DFT results

r2SCAN gives GdLiSi2 (#62) an electronic density of states at the Fermi level N(E_F) of 0.29 per eV per atom.
r2SCAN gives CaGa2Ru (#62) an electronic density of states at the Fermi level N(E_F) of 0.48 per eV per atom.
r2SCAN gives GdIn2Ni (#63) an electronic density of states at the Fermi level N(E_F) of 0.42 per eV per atom.
r2SCAN gives MnNiV6 (#200) an electronic density of states at the Fermi level N(E_F) of 0.88 per eV per atom.
r2SCAN predicts that Co4CrNi (#123) has an electronic density of states at the Fermi level N(E_F) of 0.90 per eV per atom.
r2SCAN gives CoGaTa (#187) an electronic density of states at the Fermi level N(E_F) of 0.54 per eV per atom.
r2SCAN predicts that Cu2LaZn3 (#191) has an electronic density of states at the Fermi level N(E_F) of 0.47 per eV per atom.
r2SCAN gives Ni3P4PdY2 (#115) an electronic density of states at the Fermi level N(E_F) of 0.32 per eV per atom.
r2SCAN+U predicts that Li6Ni5O10 (#2) has an electronic density of states at the Fermi level N(E_F) of 0.19 per eV per atom.
r2SCAN+U+rVV10 gives Ag3MoBr2Cl6 (C2/m) an electronic density of states at the Fermi level N(E_F) of 0.19 per eV per atom.
r2SCAN+rVV10 gives Cd2CuInSe4 (#8) an electronic density of states at the Fermi level N(E_F) of 0.005 per eV per atom.
r2SCAN predicts that La2SiSn (#38) has an electronic density of states at the Fermi level N(E_F) of 0.71 per eV per atom.